DFT results

- 4H-SiC [P63mc], B on C's site next to O on C's site, in its lowest form at each charge: DD-r2SCAN (remark: not checked against measurements) P_min (q = -1, E_F at VBM), lowest principal value of the elastic dipole tensor P_ij (P > 0 for expansion) -5.2 eV, intermediate principal component of the defect elastic dipole in charge state -1, Fermi energy at the valence-band maximum, positive for a defect that expands the host 12.5 eV, largest eigenvalue of the defect force-dipole tensor at charge -1, with the Fermi level at the valence band edge (positive when the defect expands the lattice) 26.9 eV
- α-quartz SiO2 [P3221], interstitial Au, in its lowest form at each charge: DFT-HSE06 (remark: not checked against measurements) P_min (q = +1, E_F at VBM), lowest principal value of the elastic dipole tensor P_ij (P > 0 for expansion) 3.2 eV, intermediate principal component of the defect elastic dipole in charge state +1, Fermi energy at the valence-band maximum, positive for a defect that expands the host 3.8 eV, largest eigenvalue of the defect force-dipole tensor at charge +1, with the Fermi level at the valence band edge (positive when the defect expands the lattice) 6.9 eV
- wurtzite aluminium nitride, hydrogen–hydrogen defect pair (H_i–H_i), minimum-energy configuration at every charge state: DD-r2SCAN (remark: the pair may not be bound; not checked against measurements) P_min (q = -2, E_F at VBM), lowest principal value of the elastic dipole tensor P_ij (P > 0 for expansion) 4.1 eV, intermediate principal component of the defect elastic dipole in charge state -2, Fermi energy at the valence-band maximum, positive for a defect that expands the host 15.7 eV, largest eigenvalue of the defect force-dipole tensor at charge -2, with the Fermi level at the valence band edge (positive when the defect expands the lattice) 15.7 eV
- indium gallium zinc oxide (InGaZnO4) [P2/m, No. 10], chromium in an interstitial position, cation-ordered structure, lowest-energy configuration along the migration path: DFT-HSE06 (remark: depends on the cell's size; a rival form or path lies close; the supercell may bias an open shell's anisotropy; not checked against measurements) P_min (q = +3, E_F at VBM), lowest principal value of the elastic dipole tensor P_ij (P > 0 for expansion) 6.0 eV, intermediate principal component of the defect elastic dipole in charge state +3, Fermi energy at the valence-band maximum, positive for a defect that expands the host 13.8 eV, largest eigenvalue of the defect force-dipole tensor at charge +3, with the Fermi level at the valence band edge (positive when the defect expands the lattice) 54.5 eV
- hafnium dioxide (HfO2) [Pca2_1, No. 29], chromium in an interstitial position, in the lowest-energy configuration along its migration path: DFT-PBEsol (remark: the supercell may bias an open shell's anisotropy; not checked against measurements) P_min (q = +3, E_F at VBM), lowest principal value of the elastic dipole tensor P_ij (P > 0 for expansion) 14.1 eV, intermediate principal component of the defect elastic dipole in charge state +3, Fermi energy at the valence-band maximum, positive for a defect that expands the host 18.0 eV, largest eigenvalue of the defect force-dipole tensor at charge +3, with the Fermi level at the valence band edge (positive when the defect expands the lattice) 37.6 eV
- c-boron nitride, vanadium on the boron site, minimum-energy configuration at every charge state: DFT-HSE06 (remark: not checked against measurements) P_min (q = -1, E_F at VBM), lowest principal value of the elastic dipole tensor P_ij (P > 0 for expansion) 28.9 eV, intermediate principal component of the defect elastic dipole in charge state -1, Fermi energy at the valence-band maximum, positive for a defect that expands the host 28.9 eV, largest eigenvalue of the defect force-dipole tensor at charge -1, with the Fermi level at the valence band edge (positive when the defect expands the lattice) 34.6 eV
- wurtzite gallium mononitride [P6_3mc, No. 186], arsenic–hydrogen defect pair (As_N–H_i), minimum-energy configuration at every charge state: DD-r2SCAN (remark: not checked against measurements) P_min (q = +1, E_F at VBM), lowest principal value of the elastic dipole tensor P_ij (P > 0 for expansion) 21.0 eV, intermediate principal component of the defect elastic dipole in charge state +1, Fermi energy at the valence-band maximum, positive for a defect that expands the host 29.9 eV, largest eigenvalue of the defect force-dipole tensor at charge +1, with the Fermi level at the valence band edge (positive when the defect expands the lattice) 34.6 eV
- C-type yttrium(III) oxide, nickel on the yttrium site, minimum-energy configuration at every charge state: HSEsol (remark: the supercell may bias an open shell's anisotropy; not checked against measurements) lowest principal elastic dipole moment at charge 0 (positive sign: defect expands the lattice) -18.7 eV, median of the three elastic dipole tensor eigenvalues for the defect with charge 0 (positive when the crystal tends to expand) -12.1 eV, largest principal value of the elastic dipole tensor in charge state 0 (positive for lattice expansion) -9.7 eV
- beta-Ga2O3 [C2/m], Mg on Ga's site next to a vacancy of O, in its lowest form at each charge: DD-r2SCAN (remark: not checked against measurements) P_min (q = +1, E_F at VBM), lowest principal value of the elastic dipole tensor P_ij (P > 0 for expansion) 5.1 eV, intermediate principal component of the defect elastic dipole in charge state +1, Fermi energy at the valence-band maximum, positive for a defect that expands the host 9.2 eV, largest eigenvalue of the defect force-dipole tensor at charge +1, with the Fermi level at the valence band edge (positive when the defect expands the lattice) 12.8 eV
- alpha-Al2O3 [R-3c], Sc on Al's site next to a vacancy of Al, in the lowest form on its migration path: DFT-r2SCAN (remark: a rival form or path lies close; not checked against measurements) P_min (q = -3, E_F at VBM), lowest principal value of the elastic dipole tensor P_ij (P > 0 for expansion) 2.6 eV, intermediate principal component of the defect elastic dipole in charge state -3, Fermi energy at the valence-band maximum, positive for a defect that expands the host 32.0 eV, largest eigenvalue of the defect force-dipole tensor at charge -3, with the Fermi level at the valence band edge (positive when the defect expands the lattice) 32.0 eV
- diamond cubic elemental silicon, antimony–fluorine defect pair (Sb_Si–F_i), minimum-energy configuration at every charge state: DD-r2SCAN lowest principal elastic dipole moment at charge 0 (positive sign: defect expands the lattice) 11.6 eV, median of the three elastic dipole tensor eigenvalues for the defect with charge 0 (positive when the crystal tends to expand) 11.9 eV, largest principal value of the elastic dipole tensor in charge state 0 (positive for lattice expansion) 11.9 eV
- monoclinic zirconium oxide [P2_1/c, No. 14], vacancy–hydrogen defect pair (V_Zr–H_i), minimum-energy configuration at every charge state: DFT-HSE06 (remark: not checked against measurements) P_min (q = -3, E_F at VBM), lowest principal value of the elastic dipole tensor P_ij (P > 0 for expansion) -0.4 eV, intermediate principal component of the defect elastic dipole in charge state -3, Fermi energy at the valence-band maximum, positive for a defect that expands the host 4.2 eV, largest eigenvalue of the defect force-dipole tensor at charge -3, with the Fermi level at the valence band edge (positive when the defect expands the lattice) 15.6 eV
- MgO [Fm-3m], Na on Mg's site, in its lowest form at each charge: DFT-HSE06 (remark: the supercell may bias an open shell's anisotropy; not checked against measurements) lowest principal elastic dipole moment at charge 0 (positive sign: defect expands the lattice) 4.8 eV, median of the three elastic dipole tensor eigenvalues for the defect with charge 0 (positive when the crystal tends to expand) 6.1 eV, largest principal value of the elastic dipole tensor in charge state 0 (positive for lattice expansion) 7.1 eV
- cubic gallium monoarsenide, silicon in an interstitial position, in the lowest-energy configuration along its migration path: DFT-r2SCAN (remark: this method missed its lab check) P_min (q = +2, E_F at VBM), lowest principal value of the elastic dipole tensor P_ij (P > 0 for expansion) 7.8 eV, intermediate principal component of the defect elastic dipole in charge state +2, Fermi energy at the valence-band maximum, positive for a defect that expands the host 9.6 eV, largest eigenvalue of the defect force-dipole tensor at charge +2, with the Fermi level at the valence band edge (positive when the defect expands the lattice) 9.6 eV
- hcp elemental ruthenium, substitutional lithium: DFT-PBEsol (remark: this method missed its lab check) lowest eigenvalue of the elastic dipole tensor (positive for lattice expansion) -3.5 eV, median of the three elastic dipole tensor eigenvalues (positive when the crystal tends to expand) -3.5 eV, largest eigenvalue of the defect force-dipole tensor (positive when the defect expands the lattice) -1.3 eV
- C [Fd-3m], Nb on C's site, in its lowest form at each charge: DD-r2SCAN lowest principal elastic dipole moment at charge 0 (positive sign: defect expands the lattice) 41.5 eV, median of the three elastic dipole tensor eigenvalues for the defect with charge 0 (positive when the crystal tends to expand) 41.5 eV, largest principal value of the elastic dipole tensor in charge state 0 (positive for lattice expansion) 51.4 eV